Compound  Symmetry  Case  Theory  Remark  Result  expt.
Hf$_{3}$O  P6$_{3}$22  -  HISS  -  density of states within about 0.4 eV of the Fermi level 0.369 states/eV per atom  -
Ta$_{2}$CoAl$_{3}$  P6$_{3}$/mmc  neutral vacancy on the Al sublattice, 36-atom supercell  optPBE-vdW  -  density of states within about 0.4 eV of the Fermi level 0.785 states/eV per atom  -
Ti$_{3}$Cr$_{3}$Si$_{2}$  R32  -  MACE-MPA-0 (machine-learned potential)  -  bulk modulus 185 GPa  -
Ca$_{2}$PtO$_{4}$  Pbam  substitutional F on the O site (next to 2 Pt), 1 of 16 replaced  DFT-HSE06  -  computed widest gap near the Fermi level 2.146 eV; computed gap between filled and empty levels 2.146 eV; net spin moment of the cell 1 μB; largest spin moment on one atom 0.520 μB  -
TaNb$_{2}$Mn$_{3}$(1 1 0) surface  P4/mmm  8.6 Å thin film  AM05  doubtful: it includes the strain energy of another functional's geometry  surface energy 3.2 J/m²  -
laitakarite (Bi4Se3)  R-3m  -  r2SCAN+rVV10  -  lattice constant a 4.275 Å; lattice constant c 40.59 Å  a = 4.27, c = 40 Å (hexagonal axes, R-3m, single crystal, X-ray diffraction)
Ru$_{4}$Ni$_{3}$(0 0 1) surface  C2/m  15.2 Å thin film  DFT-HSE06  -  work function 4.8 eV  -
Zr$_{2}$TiGa$_{2}$(1 0 0) surface  P4/mbm  3.5 Å thin film  BEEF-vdW  -  density of states within about 0.2 eV of the Fermi level 1.363 states/eV per atom; spin polarisation near the Fermi level 21.46 %; largest spin moment on one atom 1.406 μB  -
ScCo6Ge6  P6/mmm  -  DFT-HSE06  -  density of states within about 0.4 eV of the Fermi level 0.282 states/eV per atom  -
Ti6Ni3AgAl2  I4mm  -  r2SCAN+rVV10  -  formation energy -0.3 eV per atom  -
La$_{3}$BiIn$_{4}$O$_{12}$  Pm  -  DFT-PBEsol  -  volume 14 Å³ per atom  -
Mn$_{3}$Ni(10$\bar{1}$0) surface  P6$_{3}$/mmc  4.3 Å thin film  MEAM (force field)  -  surface energy 1.5 J/m²  -
Co$_{5}$Ni$_{2}$(0 0 1) surface  C2/m  16.2 Å thin film  AM05  doubtful: it includes the strain energy of another functional's geometry  surface energy 3.3 J/m²  -
Zr$_{2}$RhAu$_{6}$(0 1 0) surface  C2/m  7.7 Å thin film  DFT-HSE06  -  density of states within about 0.2 eV of the Fermi level 0.484 states/eV per atom  -
PtSTe(0 1 0) surface  P2$_{1}$/m  13.6 Å thin film  DFT-HSE06  -  density of states within about 0.2 eV of the Fermi level 0.202 states/eV per atom  -
HfMoN2  P312  Bi substituting for Mo (site 3 of 3), 1 in 9  v2-sregTM  -  density of states within about 0.4 eV of the Fermi level 0.333 states/eV per atom  -
ordered Ag$_{2}$S$_{0.5}$Se$_{0.5}$  P4mm  -  DFT-HSE06  -  computed widest gap near the Fermi level 1.732 eV; computed gap between filled and empty levels 1.732 eV  -
Sb$_{2}$AsS$_{2}$  C2/m  substitutional Fe on the Sb site (3-fold site), 1 of 12 replaced  rVV10  -  net spin moment of the cell 1.007 μB; largest spin moment on one atom 1.259 μB  -
Ba$_{6}$Au$_{3}$Sb$_{2}$As  Immm  -  MGGAC  doubtful  hole mass (harmonic mean over directions) 0.499 m_e  -
Sr$_{2}$WO$_{5}$  C2  -  MACE-MPA-0 (machine-learned potential)  -  elastic Debye temperature 244.6 K  -
La6Co2N  C2/m  -  SevenNet-0 (machine-learned potential)  doubtful: it relaxed to a cell whose proportions differ from the given one's by over 8%  formation energy -0.3 eV per atom  -
Pd$_{4}$AgSn  -  slab model of the (100) surface, approximately 8 Å thick, indexed in the ordered unit cell, with Au on the outermost Pd sites  TM  doubtful  density of states within about 0.2 eV of the Fermi level 0.346 states/eV per atom  -
K$_{5}$AuO$_{2}$Te  P4/mmm  substitutional Pt on the Au site, 1 of 4 replaced  DFT-r2SCAN  -  net spin moment of the cell 1 μB; largest spin moment on one atom 0.440 μB  -
Hf$_{2}$Si  I4/mcm  -  DFT (LDA)  -  density of states within about 0.4 eV of the Fermi level 0.478 states/eV per atom  -